DFT results

monoclinic Ba2YPuO6 (barium yttrium plutonium oxide) [C2/m, No. 12] by r2SCAN => hole mass along the a-axis 3.4 m_0, hole effective mass along [010] 4.0 m_0
monoclinic Na3Bi2ScO6 (sodium bismuth scandium oxide) [C2/m, No. 12] by r2SCAN => hole effective mass along [010] 0.83 m_0, hole mass along the a-axis 0.88 m_0
monoclinic Ca2AlVO5 (calcium aluminum vanadium oxide) [Cm, No. 8] by r2SCAN+U => hole effective mass at 4° from the normal to the ab plane 2.3 m_0, m* of holes at 4° from the a-axis 4.0 m_0
tetragonal Cs2MnSnO4 (cesium manganese tin oxide) [I-4, No. 82] by r2SCAN+U => hole eff. mass (ab plane) 8.1 m_0, mh* (∥ c) 3.9 m_0
triclinic NbAsO4 [P-1, No. 2] by r2SCAN => mh* at 8° from [101] 1.3 m_0, mh* at 22° from [10−1] 2.8 m_0, hole effective mass at 16° from the normal to the ac plane 7.7 m_0
tetragonal Cd4TeSeS2 [I-42m, No. 121] by r2SCAN+rVV10 => hole eff. mass (ab plane) 0.61 m_0, mh* (∥ c) 0.88 m_0
Ba2YCu3O6F [Pmmm] by r2SCAN => hole effective mass along [010] 0.45 m_0, hole mass along the a-axis 0.47 m_0, mh* (∥ c) 37 m_0
C3H5BrN2O [P21/c] by r2SCAN+rVV10 => hole mass along the a-axis 1.3 m_0, hole effective mass perpendicular to the ab plane 38 m_0
monoclinic SrCdMn2Cl8 (strontium cadmium manganese chloride) [P2/m, No. 10] by r2SCAN+U+rVV10 => effective hole mass mh parallel to [101] 0.63 m_0, hole effective mass along [010] 8.7 m_0, mh* at 4° from [10−1] 14 m_0
monoclinic TlBeGaCl4 (thallium beryllium gallium chloride) [P21/m, No. 11] by r2SCAN+rVV10 => m* of holes at 6° from the a-axis 0.54 m_0, hole effective mass at 6° from the normal to the ab plane 2.9 m_0, hole effective mass along [010] 5.2 m_0
monoclinic TlFeCl4 (thallium iron chloride) [P21/m, No. 11] by r2SCAN+U+rVV10 => effective hole mass along a direction tilted 9° from the c axis 2.4 m_0, hole effective mass at 9° from the normal to the bc plane 3.7 m_0, hole effective mass along [010] 5.2 m_0
Li2BaCl4 [I-42d] by r2SCAN+rVV10 => hole eff. mass (ab plane) 11 m_0, mh* (∥ c) 3.4 m_0
Th3WN6 [Cmc21] by r2SCAN => mh* (∥ c) 0.84 m_0, hole effective mass along [010] 4.1 m_0, hole mass along the a-axis 15 m_0
monoclinic CaPO3 [P21/c, No. 14] by r2SCAN => mh* at 27° from [101] 0.84 m_0, hole effective mass along [010] 4.5 m_0, mh* at 7° from [10−1] 40 m_0
monoclinic Gd4VO4Se4 [C2/m, No. 12] by r2SCAN => hole effective mass at 9° from the normal to the bc plane 1.7 m_0, hole effective mass along [010] 2.1 m_0, effective hole mass along a direction tilted 9° from the c axis 9.0 m_0
rhombohedral FrBiO3 (francium bismuth oxide) [R-3, No. 148] by r2SCAN => hole eff. mass (ab plane) 12 m_0, mh* (∥ c) 13 m_0
SrMo2O5(SeO3)2 [P-1] by r2SCAN+rVV10 => mh* at 7° from [10−1] 2.2 m_0, mh* at 9° from [101] 3.1 m_0, hole effective mass at 10° from the normal to the ac plane 11 m_0
rhombohedral CeCdPN [R-3m, No. 166] by r2SCAN => hole eff. mass (ab plane) 0.84 m_0, mh* (∥ c) 2.9 m_0
rhombohedral NaGdTeS [R3m, No. 160] by r2SCAN+rVV10 => hole eff. mass (ab plane) 0.53 m_0, mh* (∥ c) 5.3 m_0
Zn2InCr3S8 [R-3m] by r2SCAN => hole eff. mass (ab plane) 2.8 m_0, mh* (∥ c) 2.7 m_0
orthorhombic NaCuPuS3 (sodium copper plutonium sulfide) [Cmcm, No. 63] by r2SCAN => mh* (∥ c) 1.3 m_0, hole mass along the a-axis 4.7 m_0, hole effective mass along [010] 6.8 m_0
orthorhombic YNbO2(SeO3)2 [Cmce, No. 64] by r2SCAN => hole effective mass along [010] 1.2 m_0, hole mass along the a-axis 1.7 m_0
C9H13NO4 [Cc] by r2SCAN+rVV10 => hole effective mass along [010] 2.8 m_0, hole effective mass at 3° from the normal to the bc plane 42 m_0
Sn3I4Br2 [P-3m1] by r2SCAN+rVV10 => hole eff. mass (ab plane) 2.4 m_0, mh* (∥ c) 14 m_0
tetragonal BaMgBr4 (barium magnesium bromide) [I41/a, No. 88] by r2SCAN+rVV10 => hole eff. mass (ab plane) 2.2 m_0, mh* (∥ c) 42 m_0
trigonal TlCaYCl6 (thallium calcium yttrium chloride) [P-31c, No. 163] by r2SCAN+rVV10 => hole eff. mass (ab plane) 1.0 m_0, mh* (∥ c) 0.92 m_0
tetragonal PmCmV2O8 [I-4m2, No. 119] by r2SCAN => hole eff. mass (ab plane) 23 m_0, mh* (∥ c) 5.1 m_0
Rb2Sb4S7 [P21/c] by r2SCAN+rVV10 => hole effective mass along [010] 0.94 m_0, effective hole mass along a direction tilted 17° from the c axis 1.4 m_0, hole effective mass at 17° from the normal to the bc plane 1.9 m_0
AgAlI4 [I-4] by r2SCAN+rVV10 => hole eff. mass (ab plane) 1.9 m_0, mh* (∥ c) 1.6 m_0
triclinic barium hexafluoroarsenate (Ba(AsF6)2) [P-1, No. 2] by r2SCAN+rVV10 => mh* at 14° from [1−10] 13 m_0, hole effective mass at 28° from the normal to the ac plane 40 m_0
orthorhombic Rb2SnP2 (rubidium tin phosphide) [Ibam, No. 72] by r2SCAN+rVV10 => mh* (∥ c) 0.84 m_0, hole effective mass along [010] 1.4 m_0, hole mass along the a-axis 4.3 m_0
K4N2Br3 [C2/c] by r2SCAN+rVV10 => m* of holes at 7° from the a-axis 42 m_0